DFT results

| Crystal | Space group | System | Theory | Remark | Energy of substitution [eV] |
|---|---|---|---|---|---|
| Ir<sub>2</sub>NiCu<sub>2</sub>Al<sub>3</sub> | Cmm2, #35 | Co at the Ni position, 1 in 4 | r2SCAN meta-GGA | - | 0.21 |
| TiHf<sub>4</sub>NbC<sub>6</sub> | P3m1, #156 | P at the C position (site 1 of 6), 1 in 24 | optB88-vdW | doubtful: it includes the strain energy of another functional's geometry | 1.05 |
| wolframite-type magnesium molybdate | - | Na at the Mo position, 1 in 4 | HSE06 hybrid DFT | - | 11.65 |
| Be<sub>2</sub>HgZn<sub>3</sub>Te<sub>6</sub> | Cm, #8 | Bi at the Te position (site 6 of 6), 1 in 18 | r2SCAN+SOC | doubtful: it includes the strain energy of another functional's geometry | 1.93 |
| LiMnSb | P4/nmm, #129 | Sn at the Sb position, 1 in 8 | DFT-LDA | doubtful: it includes the strain energy of another functional's geometry | 1.01 |
| CaNb<sub>6</sub>Sn<sub>6</sub> | P6/mmm, #191 | Cd at the Sn position (site 1 of 3), 1 in 12 | rVV10 | doubtful: it includes the strain energy of another functional's geometry | 1.25 |
| ZrRhZnIn | F-43m, #216 | W at the Zr position, 1 in 8 | r2SCAN meta-GGA | - | 2.44 |
| molybdenum mononitride | P6<sub>3</sub>/mmc, #194 | Ag at the Mo position (site 2 of 2), 1 in 16 | vdW-DF2 | doubtful: it includes the strain energy of another functional's geometry | 3.86 |
| niobium disilicide | P3<sub>1</sub>12, #151 | Ti at the Nb position, 1 in 9 | r2SCAN+SOC | doubtful: it includes the strain energy of another functional's geometry | -0.04 |
| C15 NbCo<sub>2</sub> | - | Hf at the Co position, 1 in 16 | HSE06 hybrid DFT | doubtful: it includes the strain energy of another functional's geometry | -0.30 |
| Au<sub>9</sub>AgIn<sub>2</sub> | P4/mmm, #123 | Pd at the Au position (site 2 of 4), 1 in 18 | HSE06 hybrid DFT | doubtful: it includes the strain energy of another functional's geometry | -1.00 |
| Ru5Si3 | Pbam | Fe substituting for Ru (next to 7 Ru and 6 Si), 1 in 20 | DFT (PBEsol) | - | 0.25 |
| H<sub>2</sub>VSeO<sub>5</sub> | P-1, #2 | S at the O position (next to 1 Se and 2 V), 1 in 20 | DFT-LDA | doubtful: it includes the strain energy of another functional's geometry | 2.99 |
| Ag2ZnSiTe4 | I-42m | Sb substituting for Si, 1 in 5 | MACE-MPA-0 (machine-learned potential) | - | 0.39 |
| In<sub>8</sub>As<sub>3</sub>Sb<sub>5</sub> | Cm, #8 | Si at the As position (site 2 of 3), 1 in 9 | r2SCAN meta-GGA | - | 1.52 |
| TaWS<sub>2</sub>Se<sub>2</sub> | - | Sb at the Se position (next to 1 Ta and 2 W) in a sheet, 1 in 12 | HSE06 hybrid DFT | doubtful: it includes the strain energy of another functional's geometry | 1.95 |
| RbCN<sub>5</sub>O<sub>2</sub> | P1, #1 | Ba at the Rb position, 1 in 4 | r2SCAN meta-GGA | doubtful | -2.34 |
| WSi<sub>4</sub>C<sub>5</sub> | P3m1, #156 | B at the Si position (site 2 of 4), 1 in 16 | SevenNet-l3i5 (machine-learned potential) | - | 1.40 |
| Na<sub>3</sub>Mn<sub>2</sub>SbO<sub>6</sub> | C2/m, #12 | Pb at the Mn position, 1 in 6 | HSE06 hybrid DFT | - | 3.50 |
| Sn<sub>2</sub>TiO<sub>4</sub> | P4<sub>2</sub>/mbc, #135 | Rh at the Ti position, 1 in 4 | r2SCAN+rVV10 | - | 7.18 |
| HgGa4P4Se | Cm | Sn substituting for P (site 1 of 4), 1 in 12 | DFT (PBEsol) | - | 1.56 |
| BiTeSe<sub>4</sub> | P-1, #2 | Ge at the Bi position, 1 in 6 | DFT-LDA | doubtful: it includes the strain energy of another functional's geometry | 0.00 |
| MnFePt<sub>4</sub>Ga<sub>2</sub> | P4/mmm, #123 | Os at the Fe position, 1 in 4 | r2SCAN meta-GGA | - | 1.63 |
| CaMgGa<sub>2</sub> | P4/mmm, #123 | Al at the Mg position, 1 in 8 | DFT (PBEsol) | doubtful | 0.30 |
| ZrGa2-type TiAl<sub>2</sub> | - | Mo at the Al position (site 1 of 3), 1 in 24 | HSE06 hybrid DFT | doubtful: it includes the strain energy of another functional's geometry | 0.61 |
| Hf<sub>4</sub>Co<sub>7</sub>Ge<sub>6</sub> | Im-3m, #229 | Ti at the Hf position, 1 in 8 | DFT (PBEsol) | - | 0.35 |
| CaLa<sub>2</sub>Si<sub>2</sub> | P4/mbm, #127 | Zn at the Si position, 1 in 12 | DFT (PBEsol) | - | 1.38 |
| GaAlNAs | Cm | B substituting for Ga (next to 3 N), 1 in 9 | DFT (PBEsol) | - | 0.38 |
| Mg<sub>3</sub>Cd<sub>2</sub>Zn<sub>3</sub>Se<sub>8</sub> | Pm, #6 | Ga at the Zn position (site 2 of 3), 1 in 6 | PET-OMat-S (machine-learned potential) | - | 0.81 |
| ScAu<sub>3</sub>O<sub>6</sub> | P-1, #2 | Pt at the Au position (site 1 of 3), 1 in 9 | rVV10 | doubtful: it includes the strain energy of another functional's geometry | -0.62 |
| Y<sub>3</sub>GaS<sub>6</sub> | Cmc2<sub>1</sub>, #36 | Sn at the Ga position, 1 in 4 | r2SCAN+D3(BJ)-ATM | - | 1.93 |
| rock-salt titanium mononitride | Fm-3m, #225 | La at the Ti position, 1 in 27 | OFR2 | doubtful: it includes the strain energy of another functional's geometry | 4.26 |